{"formula": "Pt5Al", "sg": "Cmmm", "xc": "PET-OMat-S (machine-learned potential)", "volume [Å³/atom]": 15}